Simulation summary

When the (100) surface of CoIn5 (I4/mcm) (3.5 Å film) is calculated with hybrid DFT (HSE06) (remark: doubtful: it includes the strain energy of another functional's geometry), the specific surface energy is 0.5 J m⁻².

We ran MACE-MPA-0 (machine-learned potential) on the (010) facet of Ti7Rh (Immm, #71) (d_slab = 11.2 Å) and found that its specific surface energy is 1.8 J m⁻².

When the (11-20) facet of CuGeAsSe (R3m, #160) (d_slab = 7.9 Å) is calculated with DFT (r2SCAN), the specific surface energy is 0.5 J m⁻².

When the (010) facet of BiSb3Se6 (P2_1/m, #11) (d_slab = 8.0 Å) is calculated with hybrid DFT (HSE06), the specific surface energy is 0.1 J m⁻².

We ran MACE-MPA-0 (machine-learned potential) on the (11-20) facet of Na4HgP2 (R-3m, #166) (d_slab = 12.4 Å) and found that its specific surface energy is 0.4 J m⁻².

When the (11-20) facet of Cd3HgS2Se2 (R3m, #160) (d_slab = 4.2 Å) is calculated with DFT (PBEsol), the specific surface energy is 0.3 J m⁻².

When the (100) facet of Ag3Te (I4/mmm, #139) (d_slab = 4.3 Å) is calculated with hybrid DFT (HSE06) (remark: doubtful: it includes the strain energy of another functional's geometry), the specific surface energy is 0.5 J m⁻².

When the (010) facet of Nb5Al (Cmmm, #65) (d_slab = 13.6 Å) is calculated with rev-vdW-DF2 (remark: doubtful: it includes the strain energy of another functional's geometry), the specific surface energy is 2.7 J m⁻².

When the (11-20) facet of Ga3BN2P2 (P3m1, #156) (d_slab = 6.7 Å) is calculated with PET-OMat-S (machine-learned potential), the specific surface energy is 0.4 J m⁻².

We ran DFT (PBEsol) on the (11-20) facet of WTi2SiC4 (P3m1, #156) (d_slab = 8.1 Å) (remark: doubtful: the cell isn't fully relaxed) and found that its specific surface energy is 2.0 J m⁻².

When the (001) surface of HfPdAu2 (Pmmn) (5.0 Å film) is calculated with HISS (remark: doubtful: it includes the strain energy of another functional's geometry), the specific surface energy is 1.4 J m⁻².

When the (110) facet of Cs2TaBr6 (Fm-3m, #225) (d_slab = 7.5 Å) is calculated with DFT (PBEsol), the specific surface energy is 0.1 J m⁻².

We ran hybrid DFT (HSE06) on the (0001) facet of Pd8AuSn6 (R-3, #148) (d_slab = 10.9 Å) (remark: doubtful: it includes the strain energy of another functional's geometry) and found that its specific surface energy is 0.7 J m⁻².

When the (10-11) facet of RuPt (R-3m, #166) (d_slab = 9.3 Å) is calculated with DFT (PBEsol), the specific surface energy is 2.6 J m⁻².

We ran DFT (PBEsol) on the (100) facet of Sc2CoSi2 (P4/mbm, #127) (d_slab = 9.1 Å) and found that its specific surface energy is 2.0 J m⁻².

We ran MACE-MPA-0 (machine-learned potential) on the (110) facet of NaCuC2 (P4/mmm, #123) (d_slab = 15.8 Å) and found that its specific surface energy is 0.4 J m⁻².